Calculated properties

Calculations on tetragonal BiIn (P4/nmm, tetragonal) with vdW-DF-cx yield a density of states within about 0.2 eV of the Fermi energy of 0.260 states/eV per atom and an average Fermi velocity of 6.758 10⁵ m/s.

With PBE+D3(BJ), we obtain for hexagonal VSnS4 (P-6m2, hexagonal) a density of states within about 0.2 eV of the Fermi energy of 0.473 states/eV per atom, a spin polarization near the Fermi level of -52.87 % and a highest spin moment of any atom of 0.665 μB.